Calculated properties

1. the gas-phase reaction InH2(NEt2) → InH + HNEt2: ωB97M(2)//PBE0-D3(BJ) (remark: not checked against measurements) ΔH_298K for the reaction 21.8 kJ mol⁻¹
2. gas-phase reaction Hf(NMe2)3(StBu) → Hf(NMe2)3(SH) + Me2C=CH2: CCSD(T)//PBE0-D3(BJ) (remark: not checked against measurements) ΔH_298K for the reaction 64.3 kJ mol⁻¹
3. gas-phase reaction Si(CH3)3(N(CH3)2) + Si(O)(OSiH3)3 → Si(CH2)(CH3)2(N(CH3)2) + Si(OH)(OSiH3)3, second reactant: a molecular model of a non-bridging oxygen, which is an Si-O radical; surface modeled: silica: PW6B95-D3(BJ)//ωB97X-D3(BJ) (remark: not checked against measurements) 298 K reaction enthalpy -80.3 kJ mol⁻¹
4. gas-phase reaction Si(CH3)3(N(CH3)2) + SiH3OH → Si(CH3)3(OSiH3) + HN(CH3)2, second reactant: a molecular model of a lone silanol, in its smallest model; surface modeled: silica: r2SCAN-D4//ωB97X-D3(BJ) (remark: not checked against measurements) 298 K reaction enthalpy -70.9 kJ mol⁻¹
5. gas-phase reaction Al(N(CH3)2)2(iPr-amd) → Al(CH3CH(CH3)NC(CH2)NCH(CH3)CH3)(N(CH3)2) + HN(CH3)2, iPr-amd: N,N'-diisopropylacetamidinate: rev-vdW-DF2//PBE0-D3(BJ) (remark: not checked against measurements) ΔH_298K of reaction 220.4 kJ mol⁻¹
6. vapor-phase oxidative addition reaction between Ir(acac)(CO)2 and NH3 yielding IrH(acac)(NH2)(CO)2, acac: acetylacetonate: ωB97M-V//ωB97X-D3(BJ) (remark: this method missed its lab check on transition metals' reaction enthalpies; the path may end in a higher isomer of the product) 298 K reaction enthalpy 88.6 kJ mol⁻¹, Gibbs free energy of reaction at 100 °C and 1 bar 142.4 kJ mol⁻¹, Gibbs free energy of reaction at 200 °C and 1 bar 156.9 kJ mol⁻¹, Gibbs free energy of reaction at 300 °C and 1 bar 171.3 kJ mol⁻¹, Gibbs free energy of reaction at 400 °C and 1 bar 185.4 kJ mol⁻¹
7. gas-phase reaction Hf(MeCp)2Me(OMe) + HF → Hf(MeCp)MeF(OMe) + MeCpH: r2SCAN-D4//PBE0-D3(BJ) (remark: not checked against measurements) ΔH_298K for the reaction -57.0 kJ mol⁻¹
8. gas-phase formation of Mo(CH3O)Cl3 and HCl from MoCl4 and CH3OH by protonolysis: CCSD(T)//ωB97X-D3(BJ) (remark: the same calculation in ωB97M-V missed its lab check on transition metals' reaction enthalpies) 298 K reaction enthalpy 9.4 kJ mol⁻¹
9. gas-phase reaction GaMe2Cl + NH3 → GaMeCl(NH2) + CH4: CCSD(T)//PBE0-D3(BJ) (remark: not checked against measurements) ΔH_298K for the reaction -54.2 kJ mol⁻¹
10. gas-phase reaction Rh(EtCp)(cod) → RhH(cod) + cyclo[C(CHCH3)CHCHCHCH], cod: 1,5-cyclooctadiene: ωB97M(2)//PBE0-D3(BJ) (remark: not checked against measurements) ΔH_298K of reaction 354.4 kJ mol⁻¹
11. Rh(PF3)2 + SiH3Cl abstraction channel of the gas-phase RhCl(PF3)2 + SiH3 reaction: PW6B95-D3(BJ)//ωB97X-D3(BJ) (remark: the same calculation in ωB97M-V missed its lab check on transition metals' reaction enthalpies) 298 K reaction enthalpy -104.1 kJ mol⁻¹
12. the gas-phase reaction TiCp(NMe2)3 + NH3 → Ti(NH2)(NMe2)3 + CpH: CCSD(T)//PBE0-D3(BJ) (remark: not checked against measurements) ΔH_298K for the reaction 75.4 kJ mol⁻¹
13. formation of Mo(NH2O)(OH)Cl2 from MoO2Cl2 and NH3 via gas-phase addition: PBE0-D3(BJ)//ωB97X-D3(BJ) (remark: not checked against measurements) 298 K reaction enthalpy 174.3 kJ mol⁻¹
14. gas-phase reaction Ta(OMe)5 + NH3 → Ta(NH2)(OMe)4 + MeOH: PBE0-D3(BJ) (remark: not checked against measurements) ΔH_298K for the reaction 43.1 kJ mol⁻¹, reaction entropy at 298 K and 1 bar 15 J/(mol K)
15. the gas-phase oxidative addition RhCl(PF3)2 + NH3 → RhH(NH2)Cl(PF3)2: CCSD(T)//ωB97X-D3(BJ) (remark: the same calculation in ωB97M-V missed its lab check on transition metals' reaction enthalpies) 298 K reaction enthalpy 14.3 kJ mol⁻¹
16. gas-phase reaction HfCpCl3 + SiH3NHSiH3 → Hf(N(SiH3)2)CpCl2 + HCl, second reactant: a molecular model of an imide bridge; surface modeled: silicon nitride: PBE0-D3(BJ)//ωB97X-D3(BJ) (remark: not checked against measurements) 298 K reaction enthalpy 66.2 kJ mol⁻¹
17. gas-phase reaction Sc(Me-amd)3 → Sc(CH3NC(CH3)NCH2)(Me-amd)2 + H, Me-amd: N,N'-dimethylacetamidinate: PBE0-D3(BJ) (remark: not checked against measurements) ΔH_298K of reaction 340.3 kJ mol⁻¹, reaction entropy at 298 K and 1 bar 102 J/(mol K)
18. insertion Ga(CH3)3(g) + SiH2(g) → Ga(SiH2CH3)(CH3)2(g): r2SCAN-D4//ωB97X-D3(BJ) 298 K reaction enthalpy -266.3 kJ mol⁻¹
19. the gas-phase reaction Ni(CH2CHCH2)Cp → Ni + cyclo[CH(CH2CHCH2)CHCHCHCH]: r2SCAN-D4//PBE0-D3(BJ) (remark: not checked against measurements; a ground state's spin is unsure) ΔH_298K of reaction 420.4 kJ mol⁻¹
20. gas-phase reaction Zn(C2H5)(hfac) → ZnH(hfac) + C2H4, hfac: hexafluoroacetylacetonate: CCSD(T)//PBE0-D3(BJ) (remark: the same calculation in ωB97M-V missed its lab check) ΔH_298K of reaction 102.9 kJ mol⁻¹
21. gas-phase reaction Ir(MeCp)(chd) → IrH(chd) + cyclo[C(CH2)CHCHCHCH], chd: 1,3-cyclohexadiene: RPBE//PBE0-D3(BJ) (remark: not checked against measurements) ΔH_298K of reaction 278.3 kJ mol⁻¹
22. gas-phase reaction GeMe4 + HF → GeMe3F + CH4: CCSD(T)//PBE0-D3(BJ) ΔH_298K for the reaction -90.8 kJ mol⁻¹
23. gas-phase reaction CH3CHCHCCH → CH3CHCCCH + H: rev-vdW-DF2//PBE0-D3(BJ) (remark: not checked against measurements) ΔH_298K of reaction 400.3 kJ mol⁻¹
24. gas-phase reaction Rh(acac)(cod) → Rh(cod) + acac, acac: acetylacetonate, cod: 1,5-cyclooctadiene: r2SCAN+rVV10//PBE0-D3(BJ) (remark: not checked against measurements) ΔH_298K of reaction 432.7 kJ mol⁻¹